compound & case & theory & remark & result \\
\hline
polar orthorhombic (Pca21) ZrO2 with Sc on 12.5% of the cation sites and Ta on 12.5% of the cation sites & stress-free, one quasi-random Zr24Sc4Ta4O64 cell, uniform polarization reversal with oxygen crossing the cation planes, through Pbcm & HSE06 on r2SCAN+rVV10 geometries & - & calculated band-gap energy (at the transition state) 5.04 eV \\
monoclinic (P21/c) HfO2 with N on 3.12% of the anion sites and F on 3.12% of the anion sites & Hf$_{32}$O$_{60}$N$_{2}$F$_{2}$ supercell, zero stress & PBEsol & not checked against measurements & calculated band-gap energy (counting any defect levels) 3.81 eV \\
perovskite CaTiO3 with 6 Y for Ca and 6 Al for Ti in 8 formula units & one quasi-random cell, stress-free, space group Pm & r2SCAN+rVV10 & not checked against measurements & calculated band-gap energy 3.46 eV \\
wurtzite AlN with Ga on 83.3% of the cation sites & stress-free, one quasi-random Ga40Al8N48 cell & LDA & the same calculation in HSE06 missed its lab check & calculated band-gap energy (counting any defect levels) 2.47 eV \\
perovskite-type SrTiO$_{3}$ in which magnesium replaces 1 of the strontium atoms in 4 formula units & stress-free, space group Pm & HSE06 on r2SCAN+rVV10 geometries & not checked against measurements & calculated band-gap energy 3.89 eV \\
TiO$_{2}$ in its rutile form & (110) film clamped to the lattice of MoO2, space group Imma & DD-PBE0 on r2SCAN+rVV10 geometries & not checked against measurements & calculated band-gap energy 3.36 eV \\
monoclinic (P21/c) Hf$_{0.5}$Zr$_{0.5}$O$_{2}$ with Y on 6.25% and Gd on 6.25% of cation sites and compensating vacancies on 3.12% of O sites & zero external stress, random alloy modelled by one Hf$_{14}$Zr$_{14}$Y$_{2}$Gd$_{2}$O$_{62}$ SQS & HSE06 on r2SCAN+rVV10 geometries & not checked against measurements; 4f levels left out & calculated band-gap energy (counting any defect levels) 5.18 eV \\
polar orthorhombic (space group No. 29) HfO$_{2}$ with Si on 3.12% of cation sites and uncompensated V_O on 1.56% of the O sublattice & fully relaxed at zero stress, one Hf$_{31}$SiO$_{63}$ special quasirandom structure, uniform switching path that exchanges the polar and spacer layers & HSE06 on r2SCAN+rVV10 geometries & another path to the same state is lower & calculated band-gap energy (at the transition state) 2.77 eV \\
wurtzite GaN with Be on 4.17% of the cation sites and O on 4.17% of the anion sites & stress-free, one quasi-random Ga46Be2N46O2 cell, uniform polarization reversal through the layered hexagonal structure & HSE06 on r2SCAN+rVV10 geometries & - & calculated band-gap energy (at the transition state) 2.74 eV \\
charge-compensated Al/Ge co-doped polar orthorhombic ZrO$_{2}$ (Pca2_1) with Al on 12.5% and Ge on 6.25% of cation sites and vacancies on 3.12% of O sites & zero external stress, random alloy modelled by one Zr$_{26}$Al$_{4}$Ge$_{2}$O$_{62}$ SQS & HSE06 on r2SCAN+rVV10 geometries & not checked against measurements; the polar phase is strongly distorted & calculated band-gap energy (counting any defect levels) 5.24 eV \\
polar o-HfO$_{2}$ co-doped on the cation sublattice with Gd (6.25%) and Nb (6.25%) & zero external stress, random alloy modelled by one Hf$_{28}$Gd$_{2}$Nb$_{2}$O$_{64}$ SQS & HSE06 on r2SCAN+rVV10 geometries & not checked against measurements; 4f levels left out & calculated band-gap energy (counting any defect levels) 4.65 eV \\
oxygen-deficient, lanthanum-doped ZrO$_{2}$ in the polar Pca21 structure (compensating vacancies on 1.56% of O sites, dopants on 6.25% of cation sites and filling adjacent cation layers one by one along the c axis) & Zr$_{30}$La$_{2}$O$_{63}$ supercell, zero stress & PBEsol & not checked against measurements & calculated band-gap energy (counting any defect levels) 3.51 eV \\